{"formula": "MnIr5(010) surface", "sg": "Cmmm", "case": "5.7 Å slab", "xc": "HSE06", "remark": "doubtful: it includes the strain energy of another functional's geometry", "E_surf [J/m²]": 3.14}
{"formula": "Ta8Pt(100) surface", "sg": "I4/mmm", "case": "14.4 Å slab", "xc": "HSE06", "remark": "doubtful: it includes the strain energy of another functional's geometry", "E_surf [J/m²]": 3.39}
{"formula": "MgCoAs(010) surface", "sg": "Pnma", "case": "5.9 Å slab", "xc": "HSE06", "remark": "doubtful: it includes the strain energy of another functional's geometry", "E_surf [J/m²]": 1.28}
{"formula": "VCo6Ge6(10-11) surface", "sg": "P6/mmm", "case": "3.7 Å slab", "xc": "r2SCAN", "remark": "doubtful: it includes the strain energy of another functional's geometry", "E_surf [J/m²]": 1.32}
{"formula": "BaPtAuBi2(100) surface", "sg": "P2_1/m", "case": "10.0 Å slab", "xc": "PET-OMAD-S (machine-learned potential)", "E_surf [J/m²]": 0.48}
{"formula": "Hf2RuSi2(010) surface", "sg": "C2/m", "case": "8.0 Å slab", "xc": "r2SCAN", "E_surf [J/m²]": 2.58}
{"formula": "Sn2HgBi2(100) surface", "sg": "P4/mbm", "case": "12.9 Å slab", "xc": "HSE06", "remark": "doubtful: it includes the strain energy of another functional's geometry", "E_surf [J/m²]": 0.22}
{"formula": "InP", "sg": "P42/mnm", "case": "(001) surface, 10.4 Å film", "xc": "r2SCAN", "E_surf [J/m²]": 0.70, "expt.": "InP (F-43m): surface energy = 0.86 J/m² (single crystal, (110) face, indentation bend fracture)"}
{"formula": "Fe2Pt3Ni", "sg": "P4/mmm", "case": "(110) surface, 7.6 Å film", "xc": "r2SCAN", "E_surf [J/m²]": 2.28}
{"formula": "Ga2V2O7(010) surface", "sg": "C2/m", "case": "8.5 Å slab", "xc": "r²SCAN+rVV10", "E_surf [J/m²]": 1.17}
{"formula": "CaAuInGa(110) surface", "sg": "Cmc2_1", "case": "8.3 Å slab", "xc": "MS1", "remark": "doubtful: it includes the strain energy of another functional's geometry", "E_surf [J/m²]": 0.97}
{"formula": "PdAu3(0001) surface", "sg": "P6_3/mmc", "case": "9.4 Å slab", "xc": "PET-OMAD-S (machine-learned potential)", "E_surf [J/m²]": 1.10}
{"formula": "Mg2SeTe", "sg": "R-3m", "case": "(11-20) surface, 8.0 Å film", "xc": "r2SCAN", "E_surf [J/m²]": 0.55}
{"formula": "ordered Cd0.8Zn0.2S0.8Te0.2(010) surface", "sg": "Imm2", "case": "8.3 Å slab", "xc": "HSE06", "E_surf [J/m²]": 0.32}
{"formula": "BeCd2SeTe2(100) surface", "sg": "I-4m2", "case": "6.4 Å slab", "xc": "MS0", "E_surf [J/m²]": 0.33}
{"formula": "TaW2Mo2(0001) surface", "sg": "R-3m", "case": "13.7 Å slab", "xc": "r²SCAN+SOC", "E_surf [J/m²]": 3.28}
{"formula": "HfTiNiSi2(100) surface", "sg": "I-4m2", "case": "7.6 Å slab", "xc": "r2SCAN", "E_surf [J/m²]": 1.75}
{"formula": "In2GaAs3", "sg": "Cmc21", "case": "(100) surface, 8.2 Å film", "xc": "HSE06", "E_surf [J/m²]": 0.47}
{"formula": "Ag5Cu4(10-10) surface", "sg": "P31m", "case": "12.4 Å slab", "xc": "r²SCAN+D3(BJ)", "E_surf [J/m²]": 1.55}
{"formula": "MgLaSn(100) surface", "sg": "I4/mmm", "case": "4.5 Å slab", "xc": "r2SCAN", "E_surf [J/m²]": 1.00}
{"formula": "SnBiSe3(010) surface", "sg": "P2_1/m", "case": "8.1 Å slab", "xc": "r²SCAN+SOC", "remark": "doubtful: it includes the strain energy of another functional's geometry", "E_surf [J/m²]": 0.19}
{"formula": "SrAuP", "sg": "P-6m2", "case": "(11-20) surface, 6.4 Å film", "xc": "r²SCAN+SOC", "remark": "doubtful: it includes the strain energy of another functional's geometry", "E_surf [J/m²]": 0.92}
{"formula": "Pd2Au4In3(001) surface", "sg": "C2/c", "case": "7.6 Å slab", "xc": "HSE06", "remark": "doubtful: it includes the strain energy of another functional's geometry", "E_surf [J/m²]": 0.83}
{"formula": "TlCuBiCl6", "sg": "C2", "case": "(100) surface, 13.8 Å film", "xc": "PBEsol", "E_surf [J/m²]": 0.16}
{"formula": "Hf4InSn", "sg": "P4/mcc", "case": "(101) surface, 4.3 Å film", "xc": "HSE06", "remark": "doubtful: it includes the strain energy of another functional's geometry", "E_surf [J/m²]": 1.58}
{"formula": "Ga5N2PAs2(11-20) surface", "sg": "R3m", "case": "7.3 Å slab", "xc": "vdW-DF2", "remark": "doubtful: it includes the strain energy of another functional's geometry", "E_surf [J/m²]": 0.16}
{"formula": "SrRh2Sn2(100) surface", "sg": "I4/mmm", "case": "6.6 Å slab", "xc": "rev-vdW-DF2", "remark": "doubtful: it includes the strain energy of another functional's geometry", "E_surf [J/m²]": 1.18}
{"formula": "BaPd2Au(10-10) surface", "sg": "R-3m", "case": "4.0 Å slab", "xc": "PBEsol", "E_surf [J/m²]": 1.06}
{"formula": "Ge2Si2C", "sg": "Cm", "case": "(010) surface, 3.6 Å film", "xc": "r²SCAN+rVV10", "E_surf [J/m²]": 1.11}
{"formula": "Y5Bi4S(110) surface", "sg": "I4/m", "case": "6.8 Å slab", "xc": "HSE06", "remark": "doubtful: it includes the strain energy of another functional's geometry", "E_surf [J/m²]": 0.82}
{"formula": "Mg2CdTe3", "sg": "Cc", "case": "(010) surface, 20.5 Å film", "xc": "HSE06", "E_surf [J/m²]": 0.29}
{"formula": "HfFe4Ge6(001) surface", "sg": "I-42m", "case": "13.0 Å slab", "xc": "LAK", "remark": "doubtful: it includes the strain energy of another functional's geometry", "E_surf [J/m²]": 1.73}